Calculated properties

- thermal ALD of Ru on Ru(101̄1) using Ru(acac)2(CO)₂ and O₂, doses: 10 Pa for 2 s then 100 Pa for 10 s, with 5 s purges, acac: acetylacetonate: a mean-field microkinetic model on optB88-vdW//rev-vdW-DF2 (worse than guessing on published processes) (remark: this model missed its lab check; the precursor already loosens a ligand as it lands; the model has no sink for the precursor's carbon, so any that stays limits growth; saturation is unsure, as dense layers rebuild the surface; self-limited growth) net growth per cycle (GPC) of Ru at 200 °C 1.9 atoms/nm², net growth per cycle (GPC) of Ru at 300 °C 3.3 atoms/nm², net growth per cycle (GPC) of Ru at 400 °C 3.8 atoms/nm²